crystal, system, method, remark, result
AlF adlayer on the Ir(100) surface, 1.19 nm² of surface per periodic cell, r2SCAN+rVV10//rev-vdW-DF2, not checked against measurements, "adsorption energy per adsorbate averaged over the adlayer, 13.4 per square nanometre, negative if bound -4.50 eV"
adlayer of tmeda on Al-terminated NiAl(100), "1.49 nm² cell, tmeda: tetramethylethylenediamine", rev-vdW-DF2, not checked against measurements; lies above a mixture of thinner and denser layers in rev-vdW-DF2, "adsorption energy per adsorbate averaged over the adlayer, 2.0 per square nanometre, negative if bound -1.27 eV"
adlayer of CH3 on Al/Cu-terminated η2-CuAl(001) (axes b < c < a), 1.23 nm² of surface per periodic cell, optB88-vdW//rev-vdW-DF2, not checked against measurements; the surface itself rearranges, "adsorption energy per adsorbate averaged over the adlayer, 9.7 per square nanometre, negative if bound -1.90 eV"
an adlayer of NO on Rh(100), 1.16 nm² cell, optB88-vdW//rev-vdW-DF2, "at best metastable in rev-vdW-DF2; a forced packing, past saturation", "adsorption energy per adsorbate averaged over the adlayer, 15.5 per square nanometre, negative if bound -1.80 eV"
an adlayer of tmeda on Al-terminated Ni2Al3(10-11), "1.93 nm² cell, tmeda: tetramethylethylenediamine", r2SCAN+rVV10//rev-vdW-DF2, not checked against measurements, "adsorption energy per adsorbate averaged over the adlayer, 0.5 per square nanometre, negative if bound -1.83 eV; adsorption energy per adsorbate averaged over the adlayer, 1.0 per square nanometre, negative if bound -1.71 eV; adsorption energy per adsorbate averaged over the adlayer, 1.6 per square nanometre, negative if bound -1.53 eV; adsorption energy per adsorbate averaged over the adlayer, 2.1 per square nanometre, negative if bound -1.34 eV"
an adlayer of MoO2 on Mo(321), 1.11 nm² cell, r2SCAN+rVV10//rev-vdW-DF2, not checked against measurements, "adsorption energy per adsorbate averaged over the adlayer, 0.9 per square nanometre, negative if bound -8.03 eV; adsorption energy per adsorbate averaged over the adlayer, 2.7 per square nanometre, negative if bound -8.25 eV; adsorption energy per adsorbate averaged over the adlayer, 3.6 per square nanometre, negative if bound -8.14 eV; adsorption energy per adsorbate averaged over the adlayer, 4.5 per square nanometre, negative if bound -7.97 eV; adsorption energy per adsorbate averaged over the adlayer, 5.4 per square nanometre, negative if bound -7.84 eV; adsorption energy per adsorbate averaged over the adlayer, 8.1 per square nanometre, negative if bound -6.97 eV"
adlayer of CH3 on the Al-terminated (110) surface of D0₂₃-type ZrAl3, 1.47 nm² of surface per periodic cell, rev-vdW-DF2, "not checked against measurements; the surface itself rearranges; at best metastable in rev-vdW-DF2; may be far too high, as forms that rebuild the surface were set aside", "adsorption energy per adsorbate averaged over the adlayer, 12.2 per square nanometre, negative if bound -1.56 eV"